DFT results

At the r2SCAN+rVV10 level, a C atom (in C4H10AlO3; bonded to 3 H and C; one of 2 alike) of the adsorbed product of the step O-AlEt2* + O3 → O-AlEt(OOOEt)* (earlier: AlEt3 monomer binds at O-H and loses Et as C2H6) on (101) surface of α-cristobalite SiO2 with a single-silanol density of 4.9 nm⁻² (coverage 0.61 per nm²) (remark: the product may have lower forms) shows a min. C-H bond distance of 1.09 Å, a maximum C–H bond length of 1.10 Å, a d(C–C) of 1.54 Å and a vertical offset Δz from the highest non-H atom of the pre-adsorption surface of 2.9 Å.